Calculated properties

ordered Ga0.2Al0.8P [Imm2, No. 44]; PBEsol+D3(BJ); hole eff. mass (directional harmonic avg.) 0.315 m₀
Al1 As2 B3 P2 [R3m, No. 160]; PBE+D3(BJ); hole eff. mass (directional harmonic avg.) 0.350 m₀
α-tin(II) selenide, freestanding sheet, 2L; rev-vdW-DF2 (remark: doubtful); hole eff. mass (directional harmonic avg.) 0.193 m₀
ordered Al0.5In0.5P0.5Sb0.5 [Cm, No. 8]; mBJ (remark: doubtful); hole eff. mass (directional harmonic avg.) 0.241 m₀
As1 F1 Pt1 [P3m1, No. 156]; DFT (LDA); hole eff. mass (directional harmonic avg.) 0.352 m₀
ordered W0.5Mo0.5Se0.75S0.25Te, freestanding sheet; GLLB-SC (remark: doubtful); hole eff. mass (directional harmonic avg.) 0.659 m₀
ordered Ba0.5Sr1.5ScNbO6 [P4mm, No. 99]; DFT-PBE (remark: doubtful); hole eff. mass (directional harmonic avg.) 1.523 m₀
2H-molybdenum ditelluride, freestanding sheet, 2L; DFT (LDA) (remark: doubtful); hole eff. mass (directional harmonic avg.) 0.687 m₀
In2TaVO8 [Amm2]; LDA+U (remark: doubtful); hole eff. mass (directional harmonic avg.) 2.268 m₀
Mg6 S1 Se1 Te4 [Cm, No. 8]; LAK; hole eff. mass (directional harmonic avg.) 0.377 m₀
Mg1 O4 Sn1 Zn1 [Imma, No. 74]; r2SCAN+D3(BJ)-ATM (remark: doubtful); hole eff. mass (directional harmonic avg.) 2.176 m₀
ordered In0.5Ga0.5Se [Cm, No. 8], freestanding sheet, layer count 1; GLLB-SC; hole eff. mass (directional harmonic avg.) 3.137 m₀
Ge1 O16 Pb1 Si4 Sn2 [Cm, No. 8]; DFT-PBEsol; hole eff. mass (directional harmonic avg.) 1.572 m₀; formation energy referenced to the Pm phases of SnGeSi2O8 and SnPbSi2O8 7.506 meV/atom
ordered Si0.25Ge0.75O2 [C2, No. 5]; DFT-PBEsol; hole eff. mass (directional harmonic avg.) 2.829 m₀
ordered Sn0.25Si0.75C [P-43m, No. 215]; DFT (LDA); hole eff. mass (directional harmonic avg.) 0.597 m₀; Voigt–Reuss–Hill shear modulus 152.2 GPa; polycrystalline Young's modulus (Hill) 365.3 GPa; maximum zone-centre vibrational frequency of the computational cell 796.4 1/cm; formation energy referenced to the F-43m phases of SiC and SnC 86.26 meV/atom; Poisson's ratio ν_H in the Hill approximation 0.200
cadmium(II) chloride (CdCl2) [R-3m, No. 166], freestanding sheet, 3L; DFT-r2SCAN (remark: doubtful); hole eff. mass (directional harmonic avg.) 1.119 m₀
ordered In0.2Al0.8P0.5Sb0.1As0.4 [Cm, No. 8]; DFT-r2SCAN; hole eff. mass (directional harmonic avg.) 0.366 m₀; formation energy referenced to the Cm phases of In2Al8P5Sb5 and In2Al8P5As5 6.366 meV/atom
Li2PtH4 [I4/mmm]; DFT-r2SCAN (remark: doubtful); hole eff. mass (directional harmonic avg.) 1.352 m₀
La1 Nb2 O14 Y5 [C2/m, No. 12]; DFT-PBEsol; hole eff. mass (directional harmonic avg.) 1.972 m₀
Au1 Ga1 O3 [Cc, No. 9]; PBE+D3(BJ); hole eff. mass (directional harmonic avg.) 1.366 m₀
I4 S3 Sb4 Se1 [Pm, No. 6]; PBE+D3(BJ); hole eff. mass (directional harmonic avg.) 1.037 m₀; formation energy referenced to the Pnma phases of SbSeI and SbSI 1.872 meV/atom
YLuGe2O7 [C2]; DFT-r2SCAN (remark: doubtful); hole eff. mass (directional harmonic avg.) 2.265 m₀
Br2 Nb1 Se2 [P-1, No. 2], freestanding sheet, 2L; DFT-PBEsol (remark: doubtful); hole eff. mass (directional harmonic avg.) 3.379 m₀
ordered BaTe0.5S0.5 [P4/mmm, No. 123]; DFT (LDA); hole eff. mass (directional harmonic avg.) 0.351 m₀; formation energy referenced to the Fm-3m phases of BaS and BaTe 90.98 meV/atom
Bi1 Sb1 Se2 Te1 [R3m, No. 160], freestanding sheet, layer count 1; PBE+D3(BJ); hole eff. mass (directional harmonic avg.) 0.469 m₀
PbFCl-type SrFI; DFT (LDA); hole eff. mass (directional harmonic avg.) 0.825 m₀
rhombohedral molybdenum(IV) sulfide, freestanding sheet, 2L; non-SCC DFTB+LJ (tight binding); hole eff. mass (directional harmonic avg.) 0.672 m₀
ordered Sn0.75Ge0.25Se2 [P-3m1, No. 164], freestanding sheet, layer count 1; PBE+D3(BJ); hole eff. mass (directional harmonic avg.) 0.342 m₀
ordered Sn0.5Si0.5O2 [C2221, No. 20]; DFT-PBE; hole eff. mass (directional harmonic avg.) 4.082 m₀
Au1 Cu1 Na6 O4 [Cmmm, No. 65]; DFT-r2SCAN (remark: doubtful); hole eff. mass (directional harmonic avg.) 6.757 m₀
ordered W0.75Mo0.25S1.5Se0.5 [Cm, No. 8], freestanding sheet, layer count 1; PBE+D3(BJ); hole eff. mass (directional harmonic avg.) 0.485 m₀
tetragonal lead(II) tungstate; DFT-PBE; hole eff. mass (directional harmonic avg.) 1.556 m₀